DFT results

| compound | symmetry | theory | result |
|---|---|---|---|
| CNb10Si6 | P-31m, No. 162 | DFT-r2SCAN | electronic density of states at the Fermi level N(E_F) 0.51 per eV per atom |
| Na3NpSe6V2 | C2/m, No. 12 | DFT-HSE06 | calculated E_g^dir 0.13 eV |